polar orthorhombic (Pca21) Hf0.5Zr0.5O2 with Y on 12.5% of the cation sites and W on 6.25% of the cation sites (stress-free, one quasi-random Hf13Zr13Y4W2O64 cell, uniform polarization reversal with oxygen crossing the cation planes, through Pbcm) was studied in LDA (remark: not checked against measurements), where its energy barrier for polarization reversal equals 156.2 meV per formula unit, its energy difference between the reversed and initial states at fixed dopant positions equals 2.5 meV per formula unit and its half the switched polarization along c equals 69.5 μC/cm2.

wz-GaN:Ca,Si with 16.7% Ca and 16.7% Si as percentages of all cation sites (biaxially strained (+2%) (0001) film, single Ga32Ca8Si8N48 SQS, coherent polarization reversal through the layered hexagonal phase) was studied in r2SCAN (remark: not checked against measurements), where its energy barrier for polarization reversal equals 432.4 meV per formula unit, its energy difference between the reversed and initial states at fixed dopant positions equals 2.7 meV per formula unit and its half the switched polarization along c equals 119.4 μC/cm2.

Within HSE06 on r2SCAN+rVV10 geometries, wz-AlN:Be,Ge with 4.17% Be and 4.17% Ge as percentages of all cation sites (unstressed, one Al44Be2Ge2N48 SQS, uniform polarity inversion across the flat-layer hexagonal state) (remark: not checked against measurements) is found to have an energy barrier for polarization reversal of 245.1 meV per formula unit.

polar orthorhombic (Pca21) Hf0.5Zr0.5O2 with Ba on 3.12% of the cation sites and compensating vacancies on 1.56% of the O sites ((111) film at -2% biaxial strain, one quasi-random Zr16Hf15BaO63 cell, uniform polarization reversal with oxygen crossing the cation planes, through Pbcm) was studied in r2SCAN+rVV10 (remark: not checked against measurements), where its energy barrier for polarization reversal equals 124.7 meV per formula unit, its energy difference between the reversed and initial states at fixed dopant positions equals -4.9 meV per formula unit, its half the switched polarization along c equals 61.5 μC/cm2 and its out-of-plane P_s equals 36.6 μC/cm2.

Within r2SCAN, HfO2:Gd (Pca2₁, 6.25% cation-site substitution, 1.56% of O sites vacant for charge balance) ((111) film with ε_xx = ε_yy = 0% in the film plane, one Hf30Gd2O63 SQS supercell, homogeneous reversal via space group Pbcm, O atoms traversing the cation planes) (remark: not checked against measurements) is found to have an energy barrier for polarization reversal of 171.5 meV per formula unit, an energy difference between the reversed and initial states at fixed dopant positions of 4.0 meV per formula unit and a half the switched polarization along c of 68.2 μC/cm2.

wurtzite ZnO with Ca on 25% of the cation sites ((0001) film at -2% biaxial strain, one quasi-random Zn36Ca12O48 cell, uniform polarization reversal through the layered hexagonal structure) was studied in r2SCAN (remark: not checked against measurements), where its energy barrier for polarization reversal equals 220.1 meV per formula unit, its energy difference between the reversed and initial states at fixed dopant positions equals 5.6 meV per formula unit and its half the switched polarization along c equals 80.5 μC/cm2.

polar orthorhombic (Pca21) HfO2 with Si on 6.25% of the cation sites and Ti on 6.25% of the cation sites (σ = 0, one Hf28Si2Ti2O64 SQS supercell, coherent polarization reversal with polar/spacer layer exchange) was studied in HSE06 on r2SCAN+rVV10 geometries (remark: not checked against measurements; the polar phase is strongly distorted; may be too low, as this method's own top may lie elsewhere), where its energy barrier for polarization reversal equals 1.7 meV per formula unit.

o-ZrO2 (Pca2₁, polar) ((101) orientation, -2% biaxial strain, uniform P reversal, SA pathway (O across the cation planes) via Pbcm) was studied in r2SCAN+rVV10 (remark: not checked against measurements), where its energy barrier for polarization reversal equals 107.0 meV per formula unit, its half the switched polarization along c equals 64.2 μC/cm2 and its out-of-plane P_s equals 47.1 μC/cm2.

polar orthorhombic (Pca21) Hf0.5Zr0.5O2 with Zn on 6.25% of the cation sites and W on 6.25% of the cation sites (no applied stress, one quasirandom Hf14Zr14Zn2W2O64 supercell, single-domain homogeneous reversal, Pbcm-mediated, O crossing from one side of the cation planes to the other) was studied in r2SCAN (remark: not checked against measurements), where its energy barrier for polarization reversal equals 142.8 meV per formula unit, its energy difference between the reversed and initial states at fixed dopant positions equals 3.3 meV per formula unit and its half the switched polarization along c equals 71.0 μC/cm2.

Within PBEsol, o-Hf0.5Zr0.5O2 (Pca2₁, polar) ((011) film, -2% biaxial strain, Hf16Zr16O64 SQS cell, homogeneous polarization switching with polar and spacer layers interchanged) (remark: not checked against measurements) is found to have an energy barrier for polarization reversal of 49.3 meV per formula unit and a half the switched polarization along c of 58.0 μC/cm2.

Within r2SCAN+rVV10, HfO2:Nd (Pca2₁, 6.25% cation-site substitution, 1.56% of O sites vacant for charge balance) ((111) film, -2% biaxial strain, Hf30Nd2O63 SQS cell, homogeneous polarization switching with polar and spacer layers interchanged) (remark: not checked against measurements) is found to have an energy barrier for polarization reversal of 64.8 meV per formula unit, an energy difference between the reversed and initial states at fixed dopant positions of 25.6 meV per formula unit, a half the switched polarization along c of 52.0 μC/cm2 and an out-of-plane P_s of 31.1 μC/cm2.

wz-AlN:Zn,Hf with 8.33% Zn and 8.33% Hf as percentages of all cation sites (biaxially strained (0%) (0001) film, single Al40Zn4Hf4N48 SQS, coherent polarization reversal through the layered hexagonal phase) was studied in LDA (remark: not checked against measurements), where its energy barrier for polarization reversal equals 330.8 meV per formula unit, its energy difference between the reversed and initial states at fixed dopant positions equals 1.3 meV per formula unit and its half the switched polarization along c equals 126.5 μC/cm2.

Within PBEsol, vacancy-compensated Mg-doped wurtzite AlN (Mg on 18.8% of cation sites, vacancies on 6.25% of N sites) (zero stress, single Al39Mg9N45 SQS, lowest-energy unconstrained switching path found, 48 f.u. reversed) (remark: not checked against measurements) is found to have an energy barrier for polarization reversal of 68.4 meV per formula unit.